Calculated properties

Ta2C, (10-10) film, about 8 Å thick by PBEsol -> work function 3.8 eV
cubic Cs2SnCl6(111) surface [Fm-3m, #225], 11.5 Å slab by PBEsol -> surface energy 0.1 J/m2
trigonal Co3PdAg5Sn3 [P3m1, #156] by PBE (remark: doubtful: it includes the strain energy of another functional's geometry) -> energy of mixing from Co4Ag5Sn3 and Pd4Ag5Sn3 in the P3m1 structure 13.51 meV/atom
GaAl3, (100) surface slab, ~13 Å thick ({211} of the parent cubic lattice), outermost Ga replaced by In by vdW-DF-cx -> density of states within about 0.2 eV of the Fermi level 0.423 states/eV per atom
tetragonal InAlN2(110) surface [I-42d, #122], 10.0 Å slab by PBEsol -> mean distance to the nearest neighbour 1.922 Å, distance between the film's outermost nuclei 8.662 Å, shortest distance between two atoms 1.799 Å
tetragonal BaMgSi(100) surface [P4/nmm, #129], 11.5 Å slab by WC (remark: doubtful: it includes the strain energy of another functional's geometry) -> surface energy 0.9 J/m2
InS [C2/m], under +1% of biaxial strain in the (001) plane by PBE+D3(BJ) -> lattice constant a 11.77 Å, lattice constant b 4.013 Å, lattice constant c 4.152 Å
monoclinic NbAs2(100) surface [C2/m, #12], 16.3 Å slab by AM05 -> work function 4.4 eV